crystal; symmetry; case; functional; remark; result
amorphous SiO2 with 4.1 OH per nm², carrying the product of O-H* + RuCpEt(CO)2 → O-Ru(C5H5)(CO)2* + C2H6; -; reaction Ru(C5H5)(CO)2* + H2 → RuH(C5H5)(CO)2* + H* (with that H on an atom that held the fragment, and then RuC7H6O2 leaves to the gas), 1.45 nm² cell, gas at 10 Pa; transition-state theory on ωB97M-V//r2SCAN+rVV10; "not checked against measurements; one patch of a glass that a learned potential made; the precursor's own reaction is doubtful; the slab has a lower form"; "Arrhenius activation energy Ea with the adsorbed state as initial state, T = 250 °C 1.19 eV; log10 of the surface reaction rate constant relative to the adsorbed state, k in s⁻¹, T = 250 °C 0.5; log10 of the back-reaction rate constant in s⁻¹ at 250 °C -1.3; EA (Arrhenius) for volatile product desorption at 250 °C 0.87 eV; log10 of the rate coefficient for desorption of the gaseous product in s⁻¹ at 250 °C 10.2; log10 of the reactive sticking coefficient at 250 °C -12.6"
reaction Ru(PhEt)(chd)* → Ru(chd)* + PhEt* on Ru(0001) precovered with 1.3 PhEt per nm²; -; 1.59 nm² cell, PhEt: ethylbenzene, chd: 1,3-cyclohexadiene; harmonic transition-state theory on RPBE//rev-vdW-DF2; "any barrier to entering the layer is left out; the saddle is mainly another motion than the bond's breaking; may be too fast, as any rise to the separated fragments isn't counted"; log10 of the unblocked reaction probability per gas-surface encounter at 300 °C (no blocking by the layer) -27.9
a-InGaO (In:Ga = 2:1); -; O atom (bonded to 1 In and 2 Ga at 1.83 to 2.16 Å), defect-free, quenched sample 2; HSE06 on r2SCAN geometries; "such values missed their lab check; a learned potential made the glass"; electric quadrupole coupling constant C_Q of the O-17 nucleus 3.44 MHz
gas-phase dissociation CNMe → CH2NC + H; -; parent molecule: methyl isocyanide; PBE0-D3(BJ)//ωB97X-D3(BJ); not checked against measurements; bond dissociation energy D_0 3.85 eV
alpha-Al2O3; -; O vacancy next to interstitial H, charge -1; r²SCAN; -; "mean Bader charge on 3 O atoms at 2.6 Å from the defect centre -1.68 e; net Bader charge of one oxygen atom located 2.7 Å from the centre of the defect -1.69 e; mean Bader charge on 2 O atoms at 2.8 Å from the defect centre -1.70 e; net Bader charge of one aluminum atom located 3.0 Å from the centre of the defect 2.51 e; net Bader charge of one aluminum atom located 3.1 Å from the centre of the defect 2.51 e; net Bader charge of one oxygen atom located 3.3 Å from the centre of the defect -1.71 e"
gaseous Ga(Me-amd); -; name: (N,N'-dimethylacetamidinato)gallium; ωB97X-D3(BJ); -; energy of zero-point vibrations 3.561 eV
the gas-phase dissociation CoCl2(tmeda)⁺ → CoCl(tmeda) + Cl⁺; -; tmeda: tetramethylethylenediamine; ωB97M-V//ωB97X-D3(BJ); not checked against measurements; dissociation energy (T = 0 K) 9.32 eV
HfSi; Pnma, no. 62; chlorine displaced off-center from the silicon lattice site; r2SCAN + defect scattering theory; "not checked against measurements; only the initial slope, as a whole at.% may add far less; spin-orbit coupling would change it"; "Δρ0,avg/c in the dilute limit 34.0 μΩ cm per at.%; Δρ0,a/c in the dilute limit 36.6 μΩ cm per at.%; dilute-limit defect resistivity per at.% for current along b 31.8 μΩ cm per at.%; out-of-plane (c-axis) residual resistivity per at.%, dilute limit 33.6 μΩ cm per at.%"
gas-phase reaction CH3CH2SH + SiH(NH2)3 → H2 + Si(NH2)3(SCH2CH3); -; "second reactant: a molecular model of a hydride on nitride; surface modeled: silicon nitride"; transition-state theory with Eckart tunneling on r2SCAN-D4//ωB97X-D3(BJ); not checked against measurements; "log10 of the bimolecular rate constant in cm³/(molecule·s) at 100 °C (high-pressure limit) -33.6; log10 of the bimolecular rate constant in cm³/(molecule·s) at 200 °C (high-pressure limit) -29.9; log10 of the bimolecular rate constant in cm³/(molecule·s) at 300 °C (high-pressure limit) -27.4; log10 of the bimolecular rate constant in cm³/(molecule·s) at 400 °C (high-pressure limit) -25.6"
appearance of Cl⁺ from gaseous ReO2Cl2 under electron impact (co-products: ReO2Cl + 2 e⁻); -; -; CCSD(T)//ωB97X-D3(BJ); "not checked against measurements; some of this molecule's thresholds have a large triples correction"; 0 K thermochemical threshold energy 15.98 eV
isolated system of one neutral yttrium atom and one neutral iodine atom; -; lowest electronic state found, relative to the separate atoms; scalar-relativistic ωB97M-V; not checked against measurements; "interaction energy ΔE_int at 0.8 Å 618.3 eV; interaction energy ΔE_int at 0.9 Å 393.3 eV; interaction energy ΔE_int at 1 Å 262.1 eV; interaction energy ΔE_int at 1.1 Å 179.9 eV; interaction energy ΔE_int at 1.2 Å 125.4 eV; interaction energy ΔE_int at 1.3 Å 87.45 eV"
the reaction SiF* + H* → HF* + Si* on Rh(111); -; -; harmonic transition-state theory on optB88-vdW//rev-vdW-DF2; the same calculation in rev-vdW-DF2 missed its lab check on barriers; "log10 of the forward rate coefficient in s⁻¹ per surface site at 200 °C, for unit coverages of the reactants -10.8; log10 of the forward rate coefficient in s⁻¹ per surface site at 300 °C, for unit coverages of the reactants -6.5; log10 of the forward rate coefficient in s⁻¹ per surface site at 400 °C, for unit coverages of the reactants -3.5; log10 of the backward rate constant in site⁻¹ s⁻¹ at 300 °C and unit coverages 9.0"